First-principles data

When Pt (Fm-3m) is measured, the mean surface energy is 2.28 J/m² (at the melting point).
Task: estimate the DFT-PBEsol result for the platinum (223) surface [Fm-3m] (stepped surface with (111) terraces, unreconstructed) (remark: not checked against measurements).
Answer: surface energy 1.99 J/m²

Task: estimate the one-shot HSE06 on r²SCAN+rVV10 orbitals and geometries result for a free-standing ZrO2 slab (parent phase: antipolar orthorhombic Pbca, orientation: (001), cation layers: 6) (clean surfaces, biaxial strain ε = -3%, indices of the 10.1 × 5.3 × 5.1 Å bulk cell) (remark: not checked against measurements; it may have no barrier to the lower form; only metastable).
Answer: surface energy (mean of both faces, relative to the equally strained crystal) 1.67 J/m² and energy relative to the bulk monoclinic (P21/c) phase without strain 573.5 meV per cation